Simulation summary

* Ca2CrVO6 (P21/c): HSE calculated energy band gap 2.02 eV
* BaGaAlO4 (C2): r²SCAN Al–O nearest-neighbor distance 1.75 Å, Ga–O nearest-neighbor distance 1.82 Å, Ba–O nearest-neighbor distance 2.66 Å
* KIn3O2F6 (P-3m1): r²SCAN effective mass of holes in the a–b plane 4.8 m0
* K3PbRh3O8 (R-3m): r2SCAN + spin-orbit coupling energy separation of the spin-split valence bands 0.00 meV, valence-band spin-splitting coefficient α 0.00 eV Å, conduction-band spin splitting 0.00 meV, spin-splitting coefficient α for conduction electrons 0.00 eV Å